the gas-phase dissociative ionization e⁻ + AlMe2(OiPr) → AlMe(OiPr) + CH3⁺ + 2 e⁻ by B2GP-PLYP-D3(BJ)//ωB97X-D3(BJ) (remark: not checked against measurements) -> 0 K thermochemical threshold energy 13.23 eV
atomic Co adsorbed on Co/Si-terminated CoSi(100) precovered with 8.5 SiCl per nm², periodic surface cell of 1.17 square nanometres by RPBE//rev-vdW-DF2 (remark: the same calculation in rev-vdW-DF2 missed its lab check on clean surfaces; the layer rearranges into a higher form than its reference, and a lower one may exist; the search may have missed a lower arrangement of the layer) -> formation energy relative to Co(s) -0.73 eV, ΔE_ads relative to the clean surface (positive = weaker adsorption) -1.68 eV
Au (No. 225), free-standing (111) nanofilm (thickness 0.24 nm), 1-atom-thick layer by r2SCAN (remark: not checked against measurements) -> energy per atom relative to the bulk crystal at 0 K 0.612 eV per atom, (E − E_bulk)/A at 0 K (A the nominal surface area) 0.66 J m⁻²
CH₃CHCH₂ on Si-terminated MnP-type RhSi(011), axes b < a < c by optB88-vdW//rev-vdW-DF2 (remark: the same calculation in rev-vdW-DF2 missed its lab check) -> surface binding energy of the adsorbate, Eb (negative if bound) -1.02 eV, ΔEf [CH₄(g)/H₂(g) reference] 1.78 eV
first transition state in the aqueous cleavage of the In-O bond of In(OH)2(H2O)-OSn(OH)3 (a cluster model of an oxide of In, Ga, Zn or Sn, such as IGZO or ITO) by HF, 3 further explicit waters, etchant at 1 mol/L, a path on which the metal first binds the new group; at this point: In-F forms by B3LYP-D4/C-PCM -> internuclear distance of the scissile In–O bond to the leaving group 2.173 Å, modulus of the imaginary frequency ωi 105 cm^-1, forming In–F bond distance 2.926 Å, angle between the forming bond and the leaving-group bond 98 °
amorphous In-Zn oxide (In:Zn = 1:1), In atom (bonded to 5 O; to 6 O without the defect; 2.51 Å from the defect) at an O vacancy (charge 0; the missing O was bonded to 3 In and 1 Zn; nearest metals Zn at 1.8 Å, In at 2.0 Å, In at 2.5 Å, In at 2.7 Å and Zn at 2.8 Å) by r2SCAN (remark: not checked against measurements; a learned potential made the glass; with the core hole its sign may differ) -> initial-state indium 1s core-electron binding energy minus its mean value in the film without defects 0.01 eV, initial-state contribution to the In 1s binding energy shift, referenced to the same atom with no defect present 0.22 eV
SiH(NMe2)3 adsorbed on a free monolayer of h-BN, coverage 0.74 per nm², intact by r2SCAN+rVV10 -> nearest nonbonded approach of adsorbate H to surface B 2.71 Å
α-quartz SiO₂(0001) with a geminal silanol surface concentration of 9.7 × 10¹⁴ cm⁻², Cl atom (bonded to Al; accepting an H bond from O) of intact adsorbed AlMe2Cl, θ = 0.70 nm⁻² by HSE06 ΔSCF on r2SCAN+rVV10 geometries (remark: its lab check passed, but had no case like this) -> Cl 2p3/2 XPS binding energy referred to the vacuum level of the surface before adsorption and calibrated to a single measured peak 204.22 eV
reaction C2* → 2 C* on Si-terminated HfSi(210) (axes b < c < a) by harmonic transition-state theory on r2SCAN+rVV10//rev-vdW-DF2 (remark: the same calculation in rev-vdW-DF2 missed its lab check on barriers; the surface itself rearranges; the saddle has no imaginary mode on a rigid slab; a lower minimum than the products' lies just after the saddle) -> log10 of the site-normalized backward rate constant in s⁻¹ at unit coverages, 300 °C 10.1
an isolated pair of neutral S and Co atoms, lowest electronic state found, classical scattering by the repulsive part of the potential, S striking Co at rest, by laboratory energy by scalar-relativistic r2SCAN (remark: not checked against measurements) -> nuclear stopping power per unit atomic number density at 154 eV 200 eV Å², nuclear stopping power per unit atomic number density at 463 eV 371 eV Å², nuclear stopping power per unit atomic number density at 1544 eV 640 eV Å², nuclear stopping power per unit atomic number density at 4632 eV 901 eV Å²
amorphous In-Ga-Zn oxide (In:Ga:Zn = 2:2:1), O atom (bonded to 3 In and 1 Zn at 2.12 to 2.34 Å), defect-free, quenched sample 2 by r2SCAN with semicore states (remark: such values missed their lab check; a learned potential made the glass) -> C_Q(¹⁷O) -2.62 MHz
Mo on Hf's site in a stack of monoclinic HfO2(010) between Mo(110) electrodes, 2.2 Å from the outermost electrode layer at interface 1, site with 1 Mo + 5 O nearest neighbours, areal density 9.4×10¹³ cm⁻² by PBEsol (remark: one site in one model) -> Bader electrons gained by the electrode from the defect -0.93, Bader partial charge of Mo 0.79 e
zinc-blende GaAs (No. 216), Cr at an interstitial site (Crᵢ) by HSE06 (remark: this charge state isn't settled) -> nearest-neighbour distance dNN of Cr (neighbour: As), charge +1 2.54 Å
Sr/Ge co-substituted wurtzite AlN with cation-site fractions of 4.17% Sr and 4.17% Ge, fully relaxed Al₄₄Sr₂Ge₂N₄₈ supercell, one special quasi-random structure by LDA (remark: the same calculation in r2SCAN+rVV10 missed its lab check) -> electromechanical coupling coefficient k_t² 7.4 %
gaseous Cu(iPrCp)2 by PBE0-D3(BJ) -> magnitude of the dipole moment 0.68 D, energy of the highest-lying occupied molecular orbital -5.43 eV, computed HOMO-LUMO separation 2.58 eV, ZPVE 878.9 kJ mol⁻¹, standard entropy S° at 298 K 577 J/(mol K), harmonic vibrational frequency of the most intense IR band 1383 cm^-1
antimony-doped silicon (Fd-3m) with a substitutional dopant concentration of 9.2×10²⁰ cm⁻³ (1.85 at.%), without spin-orbit coupling, periodic arrangement of neutral dopant atoms, undoped bulk r2SCAN cell dimensions by TASK on r2SCAN geometries (remark: the same calculation in HSE06 missed its lab check) -> EF relative to the VB edge 1.260 eV, optical (conductivity) effective mass of electrons 0.353 m₀, intraband plasma frequency 1.89 eV